{"formula": "otherwise H-covered Si(110)", "case": "reaction Ge2H6(g) → Ge2H5* + H* (dissociative adsorption) at two bonded surface atoms (bare Si and bare Si), 1.25 nm² cell", "xc": "HSE06-D3(BJ)//r2SCAN+rVV10", "remark": "not checked against measurements", "E_ads of the unreacted molecule (negative = bound) [eV]": -0.69, "E_rxn at the most stable site found (product vs. separated reactants) [eV]": -2.78}
{"formula": "OH-terminated amorphous SiO2 (4.1 OH/nm²)", "case": "reaction (O)2Hf(NEtMe)2* + H2O → (O)2Hf(NEtMe)(OH)* + HNEtMe (co-reactant's ligand exchange; following O-H* + Hf(NEtMe)4 → O-Hf(NEtMe)3* + HNEtMe and then O-H* + O-Hf(NEtMe)3* → (O)2Hf(NEtMe)2* + HNEtMe; the grafted Hf is bonded to two O of the surface), surface cell area 1.45 nm²", "xc": "r2SCAN+rVV10", "remark": "not checked against measurements; one patch of a glass that a learned potential made; the reference surface relaxed to a lower form", "E_ads of the unreacted molecule (negative = bound) [eV]": -0.91, "energy of reaction between isolated reactants and isolated products [eV]": -0.30, "reaction energy ΔE, separated reactants → separated products, at the most favorable site found [eV]": -0.41, "reaction energy from separated reactants to adsorbed products, before desorption [eV]": -1.46, "energy of desorption of the gaseous product [eV]": 1.17}
{"formula": "hydroxylated monoclinic ZrO2(001), with 7.5 bridging OH per nm²", "case": "etch step *Zr + *OH + HBr(g) → *Zr-Br + H2O(g) (HBr turning OH into H2O), 1.07 nm² supercell", "xc": "RPBE//r2SCAN+rVV10", "remark": "not checked against measurements", "adsorption energy ΔE_ads of the unreacted species (more negative = more strongly bound) [eV]": 0.05, "E(separated products) − E(separated reactants) [eV]": -0.01, "reaction energy ΔE at the most favourable site found (isolated reactants to isolated products) [eV]": 0.12, "reaction energy from separated reactants to adsorbed products [eV]": -0.40, "desorption energy E_des of the volatile product [eV]": 0.39}
{"formula": "fluorinated w-ZnO(10-10) (11.9 F/nm²)", "case": "ligand transfer F* + Al(C2H5)3 → C2H5* + AlF(C2H5)2, which hands C2H5 to a top Zn atom (originally bonded to 4 F and 1 O), surface unit cell of 1.34 nm²", "xc": "rev-vdW-DF2//r2SCAN+rVV10", "remark": "not checked against measurements; a structure isn't fully relaxed; its electronic state is in doubt; the surface is metastable, as it has a lower form", "adsorption energy E_ads prior to reaction, with negative values for exothermic adsorption [eV]": -1.18}
{"formula": "Si0.5Ge0.5(100)-2×1 with one Cl saturating the dangling bond of each dimer atom", "case": "etch step (*GeCl)(*Si)2SiCl + HCl(g) → (*Si)2SiCl2 + *GeHCl (HCl breaking the Si-Ge dimer bond), reacting Si initially bonded to Cl (2.05 Å), Si (2.34 Å), Si (2.36 Å) and Ge (2.47 Å), breaking the 2.47 Å bond, cell area 1.22 nm²", "xc": "r2SCAN+rVV10", "remark": "not checked against measurements; one random arrangement of the alloy", "adsorption energy ΔE_ads of the unreacted species (more negative = more strongly bound) [eV]": -0.17, "E(product) − E(separated reactants) [eV]": -0.11}
{"formula": "bare rutile TiO2(110)", "case": "reaction HfCl4 → HfCl3* + Cl* (dissociative adsorption), 1.15 nm² cell", "xc": "ωB97M-V//r2SCAN+rVV10", "remark": "not checked against measurements; sensitive to the slab's thickness", "E_ads of the unreacted molecule (negative = bound) [eV]": -2.35, "energy of the product relative to the separated reactants [eV]": -1.97, "E_rxn at the most stable site found (product vs. separated reactants) [eV]": -3.31}
{"formula": "β-Si3N4(0001) terminated with 6.0 NH2 and 6.0 NH groups per nm²", "case": "reaction N-InMe2* + NH3 → N-InMe(NH2)* + CH4 (co-reactant's ligand exchange; following N-H* + InMe3 → N-InMe2* + CH4; the grafted In is bonded to one N and two NH2 of the surface), surface cell area 1.50 nm²", "xc": "r2SCAN+rVV10", "remark": "not checked against measurements", "E_ads of the unreacted molecule (negative = bound) [eV]": -0.40, "energy of reaction between isolated reactants and isolated products [eV]": -0.57, "reaction energy ΔE, separated reactants → separated products, at the most favorable site found [eV]": -0.70, "reaction energy from separated reactants to adsorbed products, before desorption [eV]": -0.74, "energy of desorption of the gaseous product [eV]": 0.17}
{"formula": "Ge(111) surface with each topmost Ge atom bonded to one H atom", "case": "etch step (*Ge)SiHF2 + HCl(g) → *GeH + SiHClF2(g) (HCl breaking the last Si-Ge back bond), 1.25 nm² supercell", "xc": "HSE06-D3(BJ)//r2SCAN+rVV10 with a ωB97M-V cluster correction", "remark": "not checked against measurements", "adsorption energy ΔE_ads of the unreacted species (more negative = more strongly bound) [eV]": -0.21, "E(separated products) − E(separated reactants) [eV]": -0.69, "reaction energy from separated reactants to adsorbed products [eV]": -0.91, "desorption energy E_des of the volatile product [eV]": 0.23}
{"formula": "Cl-terminated Si(001)-(2×1) with one subsurface C atom directly below the reaction site", "case": "reaction SiH4(g) + Cl* → H* + SiH3Cl(g) (exchange with a surface group; the two bonds swap partners) at a surface Si atom, surface cell area 2.36 nm²", "xc": "RPBE//r2SCAN+rVV10", "remark": "not checked against measurements", "E_ads of the unreacted molecule (negative = bound) [eV]": 0.07, "energy of reaction between isolated reactants and isolated products [eV]": -0.29, "reaction energy from separated reactants to adsorbed products, before desorption [eV]": -0.21, "energy of desorption of the gaseous product [eV]": -0.09}
{"formula": "fluorinated monoclinic HfO2(-111), with 18.3 F per nm²", "case": "ligand transfer F* + SiCl2(CH3)2 → Cl* + SiFCl(CH3)2, which hands Cl to a top Hf atom (originally bonded to 5 F and 3 O), 1.31 nm² cell", "xc": "HSE06-D3(BJ)//r2SCAN+rVV10", "remark": "not checked against measurements; the starting site has a lower form; the surface is metastable, as it has a lower form", "adsorption energy E_ads prior to reaction, with negative values for exothermic adsorption [eV]": -0.70, "reaction energy from the separated reactants to the adsorbed products, before desorption [eV]": 0.52}
{"formula": "OH/H-terminated AlN(10-10), with one OH per surface Al and one H per surface N", "case": "reaction O-H* + HfCl4 → O-HfCl3* + HCl (first ligand exchange), surface cell area 0.93 nm²", "xc": "r2SCAN+rVV10", "remark": "not checked against measurements", "E_ads of the unreacted molecule (negative = bound) [eV]": -2.44}
{"formula": "hydroxyl-covered α-Al2O3(0001) surface bearing 15.3 bridging OH groups nm⁻²", "case": "reaction O-H* + AlH3(NEtMe2) → O-AlH2(NEtMe2)* + H2 (first ligand exchange), surface cell area 1.37 nm²", "xc": "rev-vdW-DF2//r2SCAN+rVV10", "remark": "not checked against measurements", "E_ads of the unreacted molecule (negative = bound) [eV]": -1.04, "energy of reaction between isolated reactants and isolated products [eV]": -1.23, "reaction energy ΔE, separated reactants → separated products, at the most favorable site found [eV]": -1.72, "reaction energy from separated reactants to adsorbed products, before desorption [eV]": -1.32, "energy of desorption of the gaseous product [eV]": 0.09}